Formula  Symmetry  System  Method  Lowest Γ-point phonon frequency excluding acoustic modes (imaginary reported as negative) [cm⁻¹]
Al₅As₃GaN₃  P3m1, no. 156  -  MACE-MPA-0 (machine-learned potential)  46.41
BaGa2H2  P-3m1  -3% uniaxial strain along [0001]  PBEsol  108.0
PbSeO3  P21/m  -0.8% biaxial strain in the (001) plane  rVV10  50.85
Co₂Si  Fm3̄m, no. 225  -  PET-OMat-S (machine-learned potential)  236.6
As₈BIn₇  Pmm2, no. 25  -  PET-OMAD-S (machine-learned potential)  34.02
SZn  P6₃/mmc, no. 194  -  r2SCAN  45.92
AlGaInSb₃  Imm2, no. 44  +4.5% shear strain between [010] and [100]  PBEsol  40.70
zincblende InP  F4̄3m, no. 216  -2% uniaxial strain along [111]  GFN1-xTB (tight binding)  336.0
Au₆BSi₂  P6̄2m, no. 189  -  SevenNet-0 (machine-learned potential)  -64.66
AlAsIr₂Pd₂  P4mm, no. 99  -  PET-MAD-S 1.6 (machine-learned potential)  52.34
Zn3SeTe2  Cmc21  -  Stillinger-Weber (force field)  56.58
Ag₂Al₂SSe₃  P3m1, no. 156  -  PET-OMAD-S+D3(BJ) (machine-learned potential)  -40.52
HfNbC2  P4/mmm  +4.5% biaxial strain in the (001) plane  PBE  151.4
AgAlCuNi  F4̄3m, no. 216  -  PET-OMat-S (machine-learned potential)  144.7
SSn₃Te₂  P3̄m1, no. 164  +2% uniaxial strain along [0001], other dimensions held  PBE  -68.77
CdSe₃Te₄Zn₆  R3m, no. 160  -  Stillinger-Weber (force field)  25.01